Formula	Symmetry	System	experiment	Method	Remark	Result
Al₄Ir₃Ru₃Ti₂	No. 44	Rh at the Ir position (Rh(Ir)) (next to 6 Al, 4 Ir, 2 Ru and 2 Ti), 1 in 6	-	HSE06 hybrid DFT	-	density of states within about 0.4 eV of the Fermi level 0.178 states/eV per atom
Rb2Li2ZrTe4	C2	neutral Te vacancy, 36-atom cell, from the pure elements	-	HSE06 hybrid DFT	-	defect formation energy 3.81 eV
Ag2SbS3	Imm2	(100) surface, 9.2 Å film	-	HSE06 hybrid DFT	-	computed smallest direct gap 2.039 eV
N₃ScW	No. 11	-	-	TM	doubtful: it includes the strain energy of another functional's geometry	energy of formation -0.94 eV per atom
YV4Cu3O12	Im-3	-	-	r2SCAN meta-GGA	-	density of states within about 0.4 eV of the Fermi level 0.348 states/eV per atom; spin polarisation near the Fermi level 98.64 %; largest spin moment on one atom 0.924 μB
GaPt₂Sc₂	No. 71	(100) facet, 6.3 Å film	-	optB88-vdW	-	work function 4.29 eV
Ni₄Sn₆Y	No. 121	-	-	PBEsol+DMFT	-	largest lasting moment of a d shell in the paramagnet 0.052 μB; largest instantaneous moment of a d shell 0.941 μB; mass enhancement of the quasiparticles 1.127
Zr3VS8	R-3m	sheet, 1 layer	-	DFT-LDA	doubtful: it includes the strain energy of another functional's geometry	energy of formation -1.45 eV per atom
O₄PtRu	No. 14	(010) facet, 4.5 Å film	-	DFT-LDA	-	work function 6.48 eV
AlBi₂O₆Sc	No. 14	Si at the Bi position (Si(Bi)), 1 in 8	-	r2SCAN+rVV10	-	net spin moment of the cell 1 μB
CuMn2Sn2	P2/c	Bi substituting for Sn (6-fold site), 1 in 12	-	DFT (PBEsol)	-	substitution energy 0.78 eV
CoIr₂Zn	No. 119	(100) facet, 5.5 Å film	-	HSE06 hybrid DFT	-	computed band gap 0.00 eV
Ca₂CuFeO₃S	No. 129	-	-	r2SCAN meta-GGA	-	volume 13.5 Å³ per atom
Ca₂LuO₆Sb	No. 148	(11-20) facet, 11.4 Å film	-	optPBE-vdW	doubtful: it includes the strain energy of another functional's geometry	surface energy 1.31 J/m²
Bi₃La₇N₂	No. 139	neutral Bi monovacancy (V(Bi)) (12-fold site), 24-atom cell, from the pure elements	-	N12	doubtful: it includes the strain energy of another functional's geometry	defect formation energy 4.02 eV
Nb3Ni5Sb5	C2	-	-	SevenNet-l3i5 (machine-learned potential)	-	lowest optical phonon at the zone centre (negative if imaginary) 66.31 cm⁻¹
Co₄VZr	No. 216	-	-	r2SCAN meta-GGA	-	lattice constant a 6.787 Å
Ca₂IrNi₄Sb₃	No. 21	-	-	r2SCAN meta-GGA	-	density of states within about 0.4 eV of the Fermi level 0.812 states/eV per atom
ordered Cd₀.₂₅Hg₀.₂₅Zn₀.₅S₀.₇₅Se₀.₂₅	No. 8	-	-	TPSSh	-	volume 23.6 Å³ per atom
ordered Ga₀.₆Al₀.₄P	No. 44	(100) facet, 5.8 Å film	-	r2SCAN meta-GGA	-	ionization potential 5.73 eV
Ta2Se	P4/nmm	N substituting for Se, 1 in 8	-	mBEEF	-	density of states within about 0.4 eV of the Fermi level 0.482 states/eV per atom
NiPd₆Sn	No. 123	-	-	SevenNet-0 (machine-learned potential)	-	volume 15.5 Å³ per atom
Au₂PdSb₂Sn₂	No. 12	(110) facet, 11.9 Å film	-	r2SCAN meta-GGA	-	work function 4.50 eV
Al₃CoCuHf₃Rh	No. 174	-	-	r2SCAN meta-GGA	-	lattice constant a 7.069 Å; lattice constant c 3.314 Å; density 9.746 g/cm³; mean distance to the nearest neighbour 2.567 Å; mean distance from Rh to its 9 nearest neighbours 2.736 Å
Ba3Rh2O7	I4/mmm	-	-	HSE06 hybrid DFT	-	density of states within about 0.4 eV of the Fermi level 0.144 states/eV per atom; spin polarisation near the Fermi level -84.39 %; largest spin moment on one atom 0.548 μB
Ga3PAs2	C222	neutral P vacancy, 24-atom cell	-	HSE06 hybrid DFT	-	computed widest gap near the Fermi level 0.467 eV; computed gap between filled and empty levels 0.000 eV
AgCu₇La₂Si₄	No. 8	-	-	r2SCAN meta-GGA	-	mean distance from Ag to its 2 nearest neighbours 2.562 Å; mean distance from Cu to its 2 nearest neighbours 2.388 Å
MgPt₂Y	No. 123	(110) facet, 7.3 Å film	-	r2SCAN meta-GGA	doubtful	density of states within about 0.2 eV of the Fermi level 0.409 states/eV per atom
lakargiite (CaO₃Zr)	-	Ta at the Ca position (Ta(Ca)), 1 in 8	-	MS-B86bl	-	net spin moment of the cell 0.998 μB; largest spin moment on one atom 0.521 μB
HfMoPt₄Si₆	No. 6	neutral Si monovacancy (V(Si)) (next to 2 Hf, 4 Pt and 2 Si), 24-atom cell, from the pure elements	-	HSE06 hybrid DFT	doubtful: it includes the strain energy of another functional's geometry	defect formation energy 2.14 eV
Ag₄Pd₅Pt	No. 123	neutral Pt monovacancy (V(Pt)), 40-atom cell, from the pure elements	-	DFT (PBEsol)	-	defect formation energy 1.14 eV
HfS₃	No. 11	-	optical gap 2.8 eV (ZrSe3 type, optical absorption)	HSE06 hybrid DFT	-	computed widest gap near the Fermi level 2.051 eV; computed gap between filled and empty levels 2.051 eV